First-principles data

At the r2SCAN level, β-silicon nitride shows a √⟨u_c²⟩ of Si at 298 K of 0.048 angstrom, a 298 K rms displacement ⟨u_⊥c²⟩^(1/2) of silicon atoms of 0.052 angstrom, a √⟨u_c²⟩ of N at 298 K of 0.056 angstrom and a 298 K rms displacement ⟨u_⊥c²⟩^(1/2) of nitrogen atoms of 0.062 angstrom.
According to r2SCAN, Ca2SF2 in P-3m1 has a specific isochoric heat capacity c_v at T = 298 K of 0.745 J g⁻¹ K⁻¹.
According to r2SCAN+SOC, electrons in Y2ZnO4 in C2/m has a Seebeck coefficient (1e+18 cm⁻³ doping, 900 K) of -567 uV/K, a Seebeck coefficient (1e+19 cm⁻³ doping, 900 K) of -370 uV/K, a Seebeck coefficient (1e+20 cm⁻³ doping, 900 K) of -183 uV/K and a Seebeck coefficient (1e+21 cm⁻³ doping, 900 K) of -44 uV/K.
At the HSE06+SOC level, electrons in NaBa4CuO4(CO3)2 in I-42m shows a Seebeck coefficient (1e+18 cm⁻³ doping, 600 K) of -639 uV/K, a Seebeck coefficient (1e+19 cm⁻³ doping, 600 K) of -440 uV/K, a Seebeck coefficient (1e+20 cm⁻³ doping, 600 K) of -242 uV/K and a Seebeck coefficient (1e+21 cm⁻³ doping, 600 K) of -60 uV/K.